We ran HSE06 on r²SCAN geometries on a Zn atom (with a share of the trapped electrons; neighbours O at 1.98, 2.01 and 2.08 Å; nearest metal Ga at 2.50 Å; 1.42 Å from the defect) at an O vacancy holding one H (charge -1; as H on metal; the missing O was bonded to 2 Ga and 1 Zn; nearest metals Zn at 1.4 Å, Ga at 1.4 Å, Ga at 2.0 Å, Zn at 3.4 Å and Zn at 3.7 Å) in amorphous InGaZnO4 (cooled at 3 K/ps) (remark: such values missed their lab check; a learned potential made the glass; it may ionize in a larger cell; metals trap two of the electrons, and in HSE06 such forms are almost never as stable as charge +1) and found that its C_Q (e²qQ/h) of ⁶⁷Zn is -14.5 MHz and its asymmetry parameter of the nuclear quadrupole interaction is 0.22.
We ran r²SCAN with semicore states on a Zn atom (bonded to 5 O at 1.94 to 2.22 Å) in indium zinc oxide (amorphous, 1 In per 2 Zn) (defect-free, melt-quenched sample 1) (remark: such values missed their lab check; a learned potential made the glass) and found that its C_Q (e²qQ/h) of ⁶⁷Zn is -28.7 MHz.
We ran DFT-r2SCAN on a Zn atom (bonded to 4 O; 2.48 Å from the defect) at interstitial H (charge -1; as H on metal; nearest metals Zn at 1.7 Å, Zn at 1.8 Å, Zn at 2.5 Å, Zn at 2.6 Å and Zn at 3.0 Å) in amorphous In-Zn oxide (In:Zn = 1:3) (remark: such values missed their lab check; a learned potential made the glass; usually not the lowest form at this charge; includes a lasting rearrangement of the glass) and found that its C_Q (e²qQ/h) of ⁶⁷Zn is 21.1 MHz and its asymmetry parameter of the nuclear quadrupole interaction is 0.75.
When a Zn atom (bonded to 4 O; 3.21 Å from the defect) at an O vacancy (charge 0; the missing O was bonded to 1 In and 2 Ga; nearest metals In at 1.5 Å, Ga at 1.7 Å, Ga at 2.8 Å, Zn at 3.2 Å and Zn at 3.3 Å) in amorphous indium gallium zinc oxide with an atomic ratio of In:Ga:Zn = 2:1:1 is calculated with DFT-r2SCAN (remark: such values missed their lab check; a learned potential made the glass), the C_Q (e²qQ/h) of ⁶⁷Zn is 28.3 MHz and the asymmetry parameter of the nuclear quadrupole interaction is 0.34.
We ran HSE06 on r²SCAN geometries on a Zn atom (bonded to 4 O; 2.70 Å from the defect) at an O vacancy (charge +2; the missing O was bonded to 3 Ga; nearest metals Ga at 2.0 Å, Ga at 2.1 Å, Ga at 2.2 Å, Zn at 2.7 Å and Zn at 3.1 Å) in amorphous In-Ga-Zn oxide (In:Ga:Zn = 1:2:1) (remark: such values missed their lab check; a learned potential made the glass) and found that its C_Q (e²qQ/h) of ⁶⁷Zn is 35.4 MHz.
When a Zn atom (bonded to 4 O; 2.48 Å from the defect) at interstitial H (charge -1; as a hydroxyl; nearest metals Zn at 2.4 Å, Zn at 2.5 Å, Zn at 2.5 Å, Ga at 2.7 Å and In at 2.8 Å) in amorphous In-Ga-Zn oxide (In:Ga:Zn = 5:1:6) is calculated with LAK on r²SCAN geometries (remark: such values missed their lab check; a learned potential made the glass; it may ionize in a larger cell; metals trap two of the electrons, and in HSE06 such forms are almost never as stable as charge +1; includes a lasting rearrangement of the glass), the C_Q (e²qQ/h) of ⁶⁷Zn is 25.2 MHz.
When a Zn atom (bonded to 5 O; to 4 O without the defect; 3.33 Å from the defect) at an O vacancy (charge 0; the missing O was bonded to 3 Ga; nearest metals Ga at 1.4 Å, Ga at 1.6 Å, Ga at 3.3 Å, Zn at 3.3 Å and Zn at 3.3 Å) in amorphous indium gallium zinc oxide with an atomic ratio of In:Ga:Zn = 1:3:2 is calculated with DFT-r2SCAN (remark: such values missed their lab check; a learned potential made the glass), the C_Q (e²qQ/h) of ⁶⁷Zn is 28.0 MHz and the asymmetry parameter of the nuclear quadrupole interaction is 0.31.
We ran r²SCAN with semicore states on a Zn atom (bonded to 4 O at 1.95 to 2.27 Å) in indium zinc oxide (amorphous, 1 In per 1 Zn) (defect-free, melt-quenched sample 4) (remark: such values missed their lab check; a learned potential made the glass) and found that its C_Q (e²qQ/h) of ⁶⁷Zn is 28.2 MHz.
We ran HSE06 on r²SCAN geometries on a Zn atom (bonded to 4 O; 3.02 Å from the defect) at interstitial H (charge -1; as H on metal; nearest metals In at 1.9 Å, In at 2.1 Å, Ga at 2.2 Å, Zn at 3.0 Å and Zn at 3.1 Å) in amorphous indium gallium zinc oxide with an atomic ratio of In:Ga:Zn = 5:1:3 (remark: such values missed their lab check; a learned potential made the glass; usually not the lowest form at this charge) and found that its C_Q (e²qQ/h) of ⁶⁷Zn is -22.8 MHz.
We ran LAK on r²SCAN geometries on a Zn atom (bonded to 4 O; 3.20 Å from the defect) at interstitial H (charge +1; as a hydroxyl; nearest metals Zn at 2.4 Å, In at 2.7 Å, In at 2.7 Å, Zn at 2.8 Å and In at 2.9 Å) in indium zinc oxide (amorphous, 2 In per 1 Zn) (remark: such values missed their lab check; a learned potential made the glass; includes a lasting rearrangement of the glass) and found that its C_Q (e²qQ/h) of ⁶⁷Zn is 25.2 MHz.
When a Zn atom (bonded to 4 O; 2.53 Å from the defect) at interstitial H (charge -1; as a hydroxyl; nearest metals Ga at 2.4 Å, Zn at 2.5 Å, Zn at 2.5 Å, In at 2.5 Å and Zn at 2.6 Å) in amorphous indium gallium zinc oxide with an atomic ratio of In:Ga:Zn = 2:1:3 is calculated with DFT-r2SCAN (remark: such values missed their lab check; a learned potential made the glass; it may ionize in a larger cell; metals trap two of the electrons, and in HSE06 such forms are almost never as stable as charge +1; includes a lasting rearrangement of the glass), the C_Q (e²qQ/h) of ⁶⁷Zn is 28.0 MHz and the asymmetry parameter of the nuclear quadrupole interaction is 0.70.
When a Zn atom (bonded to 4 O; 3.84 Å from the defect) at an O vacancy (charge 0; the missing O was bonded to 1 In, 1 Ga and 1 Zn; nearest metals In at 1.9 Å, Zn at 2.0 Å, Ga at 2.0 Å, Zn at 3.2 Å and Zn at 3.3 Å) in amorphous indium gallium zinc oxide with an atomic ratio of In:Ga:Zn = 1:1:4 is calculated with LAK on r²SCAN geometries (remark: such values missed their lab check; a learned potential made the glass; it may ionize in a larger cell), the C_Q (e²qQ/h) of ⁶⁷Zn is -29.4 MHz.
When a Zn atom (bonded to 4 O and 1 H; to 4 O without the defect; 1.76 Å from the defect) at interstitial H (charge -1; as H on metal; nearest metals Zn at 1.7 Å, Zn at 1.8 Å, Ga at 2.5 Å, Zn at 3.1 Å and Ga at 3.3 Å) in gallium zinc oxide (amorphous, 1 Ga per 1 Zn) is calculated with LAK on r²SCAN geometries (remark: such values missed their lab check; a learned potential made the glass; usually not the lowest form at this charge), the C_Q (e²qQ/h) of ⁶⁷Zn is 14.8 MHz.
When a Zn atom (bonded to 5 O; 3.73 Å from the defect) at interstitial H (charge -1; as H on metal; nearest metals Ga at 1.7 Å, Zn at 1.7 Å, In at 3.0 Å, Ga at 3.0 Å and In at 3.2 Å) in amorphous indium gallium zinc oxide with an atomic ratio of In:Ga:Zn = 2:2:1 is calculated with LAK on r²SCAN geometries (remark: such values missed their lab check; a learned potential made the glass; usually not the lowest form at this charge; includes a lasting rearrangement of the glass), the C_Q (e²qQ/h) of ⁶⁷Zn is 30.9 MHz.
We ran DFT-r2SCAN on a Zn atom (bonded to 3 O at 1.85 to 1.91 Å) in gallium zinc oxide (amorphous, 1 Ga per 5 Zn) (defect-free, melt-quenched sample 1) (remark: such values missed their lab check; a learned potential made the glass) and found that its C_Q (e²qQ/h) of ⁶⁷Zn is 55.2 MHz and its asymmetry parameter of the nuclear quadrupole interaction is 0.32.
When a Zn atom (with a share of the trapped electrons; neighbours O at 1.91, 1.97 and 2.32 Å; nearest metal Zn at 2.48 Å; 4.25 Å from the defect) at interstitial H (charge -1; as a hydroxyl; nearest metals Zn at 2.4 Å, Zn at 2.5 Å, In at 2.6 Å, Zn at 2.7 Å and In at 2.9 Å) in indium zinc oxide (amorphous, 1 In per 5 Zn) is calculated with HSE06 on r²SCAN geometries (remark: such values missed their lab check; a learned potential made the glass; it may ionize in a larger cell; metals trap two of the electrons, and in HSE06 such forms are almost never as stable as charge +1), the C_Q (e²qQ/h) of ⁶⁷Zn is 33.7 MHz and the asymmetry parameter of the nuclear quadrupole interaction is 0.43.